First-principles data

Task: estimate the DFT (PBEsol) result for TaNbVN3 [P3m1, trigonal] (P = 8 GPa).
Answer: mean density of states in a window of roughly ±0.4 eV centred on EF 0.296 states/eV per atom

Q: What does r2SCAN meta-GGA give for VMo2NbO8 [Pmmm, orthorhombic] (remark: doubtful)?
A: The mean density of states in a window of roughly ±0.4 eV centred on EF is 0.590 states/eV per atom.

Q: What does r2SCAN meta-GGA give for HFeS2 [Cmcm, orthorhombic] (remark: doubtful)?
A: The mean density of states in a window of roughly ±0.4 eV centred on EF is 0.602 states/eV per atom.

Q: What does WC give for Mo3Sb7 [Im-3m, cubic] (P = 1 GPa) (remark: doubtful)?
A: The mean density of states in a window of roughly ±0.4 eV centred on EF is 0.716 states/eV per atom.

Q: What does DFT (PBE) give for Ti8Si7Ge [Fmmm]?
A: The mean density of states in a window of roughly ±0.4 eV centred on EF is 0.596 states/eV per atom.

Task: estimate the DFT (PBE) result for Cd3Al2O6 [R3m, rhombohedral] (with the lattice vectors of Cd3Ga2O6) (remark: doubtful).
Answer: mean density of states in a window of roughly ±0.4 eV centred on EF 0.043 states/eV per atom

Task: estimate the LAK result for Ti5ZrN6 [P-3m1, trigonal].
Answer: mean density of states in a window of roughly ±0.4 eV centred on EF 0.408 states/eV per atom

Task: estimate the r2SCAN meta-GGA result for Ba2CaPb3O9 [P-3m1, trigonal].
Answer: mean density of states in a window of roughly ±0.4 eV centred on EF 0.259 states/eV per atom

Task: estimate the optB88-vdW result for Co3NiSi8 [C2/m, monoclinic] (+2.4% (100) biaxial strain).
Answer: mean density of states in a window of roughly ±0.4 eV centred on EF 0.307 states/eV per atom

Q: What does DFT (PBEsol) give for Hf4CN2 [Cmme, orthorhombic] (P = 2.5 GPa)?
A: The mean density of states in a window of roughly ±0.4 eV centred on EF is 0.464 states/eV per atom.

Task: estimate the DFT (PBE) result for TaCo2Al [P4/mmm, tetragonal] (NM calculation).
Answer: mean density of states in a window of roughly ±0.4 eV centred on EF 0.937 states/eV per atom

Q: What does DFT (PBEsol) give for Y3Pd4 [R-3, rhombohedral] (ε_[0001] = +1.5%, uniaxial)?
A: The mean density of states in a window of roughly ±0.4 eV centred on EF is 0.526 states/eV per atom, the total energy per atom referenced to zero strain is 1.392 meV per atom and the uniaxial normal stress (compression negative) is 1.523 GPa.